Calculated properties

Ca<sub>2</sub>NH [Fd-3m, #227], temp. 300 K by DFT-r2SCAN => 100 × F<sub>cubic</sub>/F<sub>harmonic</sub> at classical thermal displacements 15, percent of heat-carrying phonon scattering due to four-phonon processes 4, tunnelling contribution as a percentage of thermal conductivity 4
YScO<sub>3</sub> [P6<sub>3</sub>cm, #185], temp. 300 K by DFT-r2SCAN => 100 × F<sub>cubic</sub>/F<sub>harmonic</sub> at classical thermal displacements 15, percent of heat-carrying phonon scattering due to four-phonon processes 4, tunnelling contribution as a percentage of thermal conductivity 6
KPrSiSe4 [P21], at 300 K by r2SCAN+rVV10 => 100 × F<sub>cubic</sub>/F<sub>harmonic</sub> at classical thermal displacements 19, percent of heat-carrying phonon scattering due to four-phonon processes 10, tunnelling contribution as a percentage of thermal conductivity 18
YBiO<sub>3</sub> [C2/c, #15], temp. 600 K by DFT-r2SCAN => 100 × F<sub>cubic</sub>/F<sub>harmonic</sub> at classical thermal displacements 23, percent of heat-carrying phonon scattering due to four-phonon processes 26, tunnelling contribution as a percentage of thermal conductivity 36
AgAuS<sub>2</sub> [C2/m, #12], temp. 600 K by r2SCAN+rVV10 => 100 × F<sub>cubic</sub>/F<sub>harmonic</sub> at classical thermal displacements 28, percent of heat-carrying phonon scattering due to four-phonon processes 41, tunnelling contribution as a percentage of thermal conductivity 9
TiTa<sub>2</sub>O<sub>6</sub> [P4<sub>2</sub>/mnm, #136], temp. 600 K by r2SCAN+U => 100 × F<sub>cubic</sub>/F<sub>harmonic</sub> at classical thermal displacements 24, percent of heat-carrying phonon scattering due to four-phonon processes 13, tunnelling contribution as a percentage of thermal conductivity 18
Sr<sub>2</sub>Cu<sub>2</sub>S<sub>3</sub> [C2/m, #12], temp. 300 K by DFT-r2SCAN => 100 × F<sub>cubic</sub>/F<sub>harmonic</sub> at classical thermal displacements 24, percent of heat-carrying phonon scattering due to four-phonon processes 14, tunnelling contribution as a percentage of thermal conductivity 4
SbAs<sub>2</sub>P [Pm, #6], temp. 600 K by r2SCAN+rVV10 => 100 × F<sub>cubic</sub>/F<sub>harmonic</sub> at classical thermal displacements 25, percent of heat-carrying phonon scattering due to four-phonon processes 26, tunnelling contribution as a percentage of thermal conductivity 2